Crystal & Symmetry & Method & Result \\
\hline
Sr3Ag2Fe2O5S2 & I4/mmm & r2SCAN meta-GGA & heat of formation -1.93 eV atom⁻¹ \\
La$_5$Cu$_2$Al & I4/mcm & r2SCAN meta-GGA & plasma energy ħω_p 2.30 eV; root mean square (RMS) electron velocity on the Fermi surface 2.28 ×10⁵ m/s; ρ$_0$ × λ 23.8 ×10⁻¹⁶ Ω m²; lowest Drude plasma frequency 2.20 eV; largest principal plasma frequency 2.47 eV; product of resistivity and electron mean free path along the most favourable axis 21.7 ×10⁻¹⁶ Ω m² \\
Mg2AgIn8 & P4/mmm & r2SCAN meta-GGA & volume-normalised absorption cross-section of a small spherical particle in water over 400–700 nm 4.7 μm²/μm³; volume-normalised absorption cross-section of a small spherical particle in water over 700–1350 nm 1.3 μm²/μm³ \\
Ba$_2$CuZn$_4$Ga$_3$ & P$\bar{4}$m2 & r2SCAN meta-GGA & calculated E$_g$ 0.00 eV \\
Sr5Ag2Zn & I4/mcm & r2SCAN meta-GGA & plasma energy ħω_p 2.38 eV; root mean square (RMS) electron velocity on the Fermi surface 3.75 ×10⁵ m/s; ρ$_0$ × λ 34.4 ×10⁻¹⁶ Ω m²; lowest Drude plasma frequency 2.25 eV; largest principal plasma frequency 2.44 eV; product of resistivity and electron mean free path along the most favourable axis 32.5 ×10⁻¹⁶ Ω m² \\
Ca$_2$AgAl$_4$Si$_3$ & P$\bar{4}$m2 & r2SCAN meta-GGA & average Ca Bader charge 1.39 e; average Ag Bader charge -1.59 e; average Al Bader charge 1.46 e; average Si Bader charge -2.34 e \\
BaY$_2$Zn$_3$ & P4/mmm & r2SCAN meta-GGA & 5p-projected electron count per Ba site in the occupied bands 6.0; occupied Ba 5p band centre relative to E$_F$ -14.14 eV; 4d-projected electron count per Y site in the occupied bands 2.6; occupied Y 4d band centre relative to E$_F$ -1.64 eV; 3d-projected electron count per Zn site in the occupied bands 10; occupied Zn 3d band centre relative to E$_F$ -7.19 eV \\
RbHgSe & Pmm2 & r2SCAN+rVV10 & n-type DOS effective mass 0.69 m₀; 300 K effective density of conduction-band states N$_C$ 1.4e+19 cm⁻³; energy of the next conduction band above the lowest one 0.65 eV; hole eff. mass 1.8 m₀; density-of-states mass m$_d$* for holes 2.4 m₀; VB effective density of states at 300 K 9.5e+19 cm⁻³ \\
MgPd$_2$Al & P4/mmm & r2SCAN meta-GGA & resistivity–mean free path product along the worst axis 9.82 ×10⁻¹⁶ Ω m² \\
La$_3$Sn$_2$O & Pnma & r2SCAN meta-GGA & electric field gradient V$_{zz}$ at O -0.47 ×10²¹ V/m²; quadrupole asymmetry parameter for oxygen 0.30; absolute value of the nuclear quadrupole coupling constant of oxygen 0.291 MHz; highest-frequency O NQR line 0.086 MHz \\
Hf2Nb2Ru & I4/mmm & r2SCAN meta-GGA & average Bader volume per Hf atom 15.1 Å^3; average Bader volume per Nb atom 19.2 Å^3; average Bader volume per Ru atom 22.5 Å^3 \\
Sr2Pd2Bi3 & Cmcm & r2SCAN+rVV10 & heat of formation -0.70 eV atom⁻¹ \\